First-principles data

crystal  system  theory  remark  result
F interstitial in low-density amorphous InGaZnO4 (5.24 g/cm³)  fluoride site in the -1 state, F bound to 2 Zn (1.96, 2.07 Å), EF at the CB edge, ref. ½F2  r²SCAN  a learned potential made the glass; not checked against measurements; one site in one model  formation energy in charge state -1 -3.43 eV
amorphous HfO2 with 6.7 OH per nm²  reaction O-H* + Ru(C6H6)(chd) → O-Ru(C6H6)(chd·H)* (Ru(C6H6)(chd) = (benzene)(1,3-cyclohexadiene)ruthenium), 1.19 nm² cell, gas at 10 Pa  transition-state theory on ωB97M-V//r²SCAN+rVV10  r2SCAN+rVV10 missed its lab check on sticking probabilities; a lower path may exist; one patch of a glass that a learned potential made  activation energy for reaction out of the adsorbed state from the Arrhenius equation at 250 °C 1.23 eV; common logarithm of the forward reaction rate coefficient (per second, from the adsorbed state) at 250 °C -0.3; log10 of the rate constant of the reverse reaction in s⁻¹ at 250 °C 7.4; log10 of the gross forward rate per site in s⁻¹ at 250 °C, not corrected for the reverse reaction -1.6
reaction Mo(Cp)* + H* → Mo* + CpH* on Mo/Si-terminated tetragonal MoSi2(110)  -  r²SCAN+rVV10//rev-vdW-DF2  this method puts whole depositions too far uphill  ΔE of reaction with adsorbates at infinite separation 1.46 eV
coincidence interface of tetragonal WSi2(110) with N-terminated TiN(111)  periodic interface cell with 4:9 surface cells, 0.2° between the lattices, TiN strain 1.2% × 0.4%  GGA-PBEsol  not checked against measurements; an idealized interface; a lower structure may exist; its electronic or magnetic state is unsure  energy per unit area to cleave the WSi2 just behind its interfacial layer 4.84 J/m2